Simulation summary

We ran r2SCAN meta-GGA on ScNi₈P₂ in No. 12 and found that its optical dielectric constant (real part, 633 nm) is -6.4 and its dielectric loss factor ε″ at 633 nm wavelength is 19.
When MnFeBr₆ in No. 15 is calculated with HSE06 hybrid DFT, the largest absolute integrated magnetization in any Fe atomic sphere is 4.02 μB, the largest absolute integrated magnetization in any Mn atomic sphere is 3.98 μB and the largest absolute integrated magnetization in any Br atomic sphere is 0.16 μB.
When Ni2In-type calcium fluoride in No. 194 is calculated with r2SCAN meta-GGA, the conduction-band effective mass parallel to the ab plane is 0.89 m0 and the c-axis electron effective mass is 0.42 m0.
We ran r2SCAN meta-GGA on Sc₃RhIn₂ in No. 65 and found that its density of states at the Fermi energy is 0.57 per eV per atom.
We ran r2SCAN meta-GGA on PtCu in P-6m2 and found that its σ_abs/V for a small spherical nanoparticle in water at λ = 400–700 nm is 17 μm²/μm³ and its σ_abs/V for a small spherical nanoparticle in water at λ = 700–1350 nm is 3.7 μm²/μm³.
When SrZnIn2 in Cmcm is calculated with r2SCAN meta-GGA, the interband imaginary permittivity ε″ at 0.5 eV is 27, the interband imaginary permittivity ε″ at 0.75 eV is 23, the interband imaginary permittivity ε″ at 1 eV is 23, the interband imaginary permittivity ε″ at 1.25 eV is 25, the interband imaginary permittivity ε″ at 1.5 eV is 24 and the interband imaginary permittivity ε″ at 2 eV is 17.
We ran r2SCAN meta-GGA on HfNbNi14 in P4/mmm and found that its average net Bader charge per Hf atom is 1.59 e, its average net Bader charge per Nb atom is 1.27 e and its average net Bader charge per Ni atom is -0.20 e.
When Ca₄In₃Ge in No. 123 is calculated with r2SCAN meta-GGA, the average net Bader charge per Ca atom is 1.31 e, the average net Bader charge per In atom is -1.24 e and the average net Bader charge per Ge atom is -1.54 e.
We ran r2SCAN meta-GGA on Zr₁₀MoBi₅ in No. 97 and found that its σ_abs/V for a small spherical nanoparticle in water at λ = 400–700 nm is 15 μm²/μm³ and its σ_abs/V for a small spherical nanoparticle in water at λ = 700–1350 nm is 5.4 μm²/μm³.
When Sr3Pd3Sb in Cmcm is calculated with r2SCAN meta-GGA, the unscreened free-carrier plasma energy ħω_p is 2.59 eV, the unscreened plasma energy (minimum over polarisation directions) is 1.75 eV, the lowest plasmon energy is 10.18 eV, the solar absorptance at zero transmittance is 49 %, the fraction of daylight transmitted by a 10-nm-thick film is 37 % and the spectral width of the hyperbolic regime is 0.00 eV.
When Rb₂NiCl₇ in No. 15 is calculated with r²SCAN+U+rVV10, the ΔE_hull is 106 meV per atom and the volumetric mass density is 2.88 g/cm³.
We ran r2SCAN meta-GGA on Ba₆Rh₂PdAg in No. 146 and found that its resistivity–mean free path product along the worst axis is 43.9 ×10⁻¹⁶ Ω m².
We ran r2SCAN meta-GGA on L21 CeAu₂In and found that its magnitude of m_s(Ce) with SOC is 0.89 μB.
When Sc₄Zn₂Ga₅ in No. 10 is calculated with r2SCAN meta-GGA, the nearest-neighbour Zn–Zn distance is 2.46 angstrom, the nearest-neighbour bond length d(Zn–Ga) is 2.58 angstrom, the nearest-neighbour Ga–Ga distance is 2.68 angstrom and the nearest-neighbour bond length d(Sc–Zn) is 2.84 angstrom.
When the 121Sb Mössbauer spectrum of Pd3InSb2 in Cmcm is calculated with r2SCAN meta-GGA, the isomeric shift of Sb referred to InSb is 0.07 mm/s, the e²qQ for Sb is -0.98 mm/s, the Sb-site V_zz is 2.24 ×10²¹ V/m² and the EFG asymmetry parameter η at the Sb site is 0.73.
We ran r2SCAN meta-GGA on La8RhIr4 in R-3m and found that its nearest-neighbour bond length d(La–Ir) is 2.85 angstrom and its nearest-neighbour bond length d(La–Rh) is 2.95 angstrom.
When InAlI₄ in No. 11 is calculated with r²SCAN+rVV10, the shear modulus is 5.3 GPa, the Young's modulus of elasticity is 13.7 GPa, the Poisson coefficient is 0.29, the volumetric mass density is 4.38 g/cm³, the bulk modulus B is 10.9 GPa and the universal elastic anisotropy index is 0.48.
We ran r²SCAN+rVV10 on Ca₂SnTe₃ in No. 164 and found that its density of states effective mass for electrons is 1.2 m0, its conduction-band effective DOS at 300 K is 3.2e+19 cm⁻³, its energy offset of the second conduction band from the first is 0.29 eV, its m_h is 0.41 m0, its valence band DOS mass is 0.38 m0 and its effective density of states for holes at T = 300 K is 5.9e+18 cm⁻³.
When PaHTeBr in R3m is calculated with r²SCAN+rVV10, the average interband contribution to Im(ε) in the 800–2500 nm range is 1.9.
When CsPbBeCl₅ in No. 15 is calculated with r²SCAN+rVV10, the nearest-neighbour bond length d(Be–Cl) is 2.04 angstrom, the nearest-neighbour bond length d(Pb–Cl) is 2.74 angstrom and the nearest-neighbour bond length d(Cs–Cl) is 3.24 angstrom.
We ran r²SCAN shifted to the HSE06 gap on K₅GaO₄ in No. 59 and found that its refractive index at 589 nm for light polarized along a is 1.69, its RI at 589 nm (along b) is 1.70 and its index of refraction for c-polarized light (589 nm) is 1.67.
We ran r2SCAN meta-GGA on V4NiGa in Cmmm and found that its nearest-neighbour bond length d(Ni–Ga) is 2.51 angstrom and its nearest-neighbour V–V distance is 2.51 angstrom.
When C₁₆H₁₂N₂O₅ in No. 2 is calculated with r²SCAN+rVV10, the E_f is -0.19 eV/atom.
When Rb₂Th(AsO₄)₂ in No. 14 is calculated with HSE06 hybrid DFT, the calculated minimum direct band gap is 6.19 eV, the calculated E_g (with SOC) is 6.13 eV and the calculated direct band gap with SOC is 6.13 eV.